Calculations on the recoil ejection of SiF3 from the surface of Si(100)-(2×1), with one H on each dimer atom, then modified (added HF: 5.1 per nm²) (kick along the outward normal to the group SiF3 as a whole, which has 1 Si-Si bond to the surface and whose Si lies 1.48 Å below the highest atom, 1.18 nm² cell at 0 K, one trajectory after a recoil of 5.412 eV) with r2SCAN molecular dynamics yield a net restoring force F acting on the recoiling SiF₃ at 14.8 fs of 1.71 eV/Å, a net restoring force F acting on the recoiling SiF₃ at 31.3 fs of 2.09 eV/Å, a net restoring force F acting on the recoiling SiF₃ at 49.3 fs of 2.17 eV/Å, a net restoring force F acting on the recoiling SiF₃ at 71.8 fs of 2.10 eV/Å, a net restoring force F acting on the recoiling SiF₃ at 100.3 fs of 1.78 eV/Å and a net restoring force F acting on the recoiling SiF₃ at 164.8 fs of 0.34 eV/Å.